Simulation summary

RbGdTe₄ in P4/nbm, S_Te, substitution level 1/16 by PBEsol → net spin magnetisation per cell 27.96 μ_B, maximum local spin moment 6.963 μ_B
La₃TiAl₂O₉ in Cmmm, neutral V_O (site 3 of 4), 30-site supercell, all Δμ = 0 relative to the elemental phases by PBEsol → defect formation energy 6.09 eV
Sc₇Ge₂Te₂ in Imm2 by BEEF-vdW (remark: doubtful: it includes the strain energy of another functional's geometry) → formation energy per atom -0.77 eV/atom
Sn₂GeSi₉ in P1, P_Sn (next to 2 Ge and 2 Si), substitution level 1/4 by HSE06 → calculated largest spacing between adjacent energy levels near the Fermi level 0.317 eV, calculated highest occupied to lowest unoccupied eigenvalue gap 0.000 eV